First-principles data

In experiments on MoO3 (Pnma), the refractive index is 2.3. Calculations on molybdic anhydride in Cc with HSE yield an energy at which optical absorption first reaches 10 per micrometre of 4.356 eV, a R at 589 nm of 17.65 %, a n at 589 nm of 2.449, an optical extinction coefficient at a wavelength of 589 nm of 0.000, a n at 193 nm of 1.325 and an optical extinction coefficient at a wavelength of 193 nm of 2.084.
Calculations on BaVSbO6 in P312 (fixed BaTaSbO6 cell) with DD-RSH-CAM yield an energy at which optical absorption first reaches 10 per micrometre of 4.772 eV, a R at 589 nm of 10.95 %, a n at 589 nm of 1.989, an optical extinction coefficient at a wavelength of 589 nm of 0.000, a n at 193 nm of 1.363 and an optical extinction coefficient at a wavelength of 193 nm of 0.650.
With HSE, we obtain for MgLa2ZrO6 in R-3 (+1% biaxial strain in the (0001) plane) an energy at which optical absorption first reaches 10 per micrometre of 6.567 eV, a R at 589 nm of 11.43 %, a n at 589 nm of 2.021, an optical extinction coefficient at a wavelength of 589 nm of 0.000, a n at 193 nm of 2.766 and an optical extinction coefficient at a wavelength of 193 nm of 0.069.
Calculations on double perovskite strontium aluminum tantalate (ε_[110] = -2%, uniaxial) with TASK yield an energy at which optical absorption first reaches 10 per micrometre of 5.461 eV, a R at 589 nm of 10.47 %, a n at 589 nm of 1.957, an optical extinction coefficient at a wavelength of 589 nm of 0.000, a n at 193 nm of 2.148 and an optical extinction coefficient at a wavelength of 193 nm of 1.447.